- initially bare Ta(110), after adsorbing 9.8 Cl per nm², 0.92 nm² cell: r²SCAN+rVV10 (remark: from a provisional projection) baseline mean ICOHP per surviving Ta–Ta back bond, prior to modification, surface Ta that goes on to bond 2 added Cl -2.38 eV, mean ICOHP of the intact Ta–Ta back bonds after modification, for surface Ta bonded to 2 added Cl -2.20 eV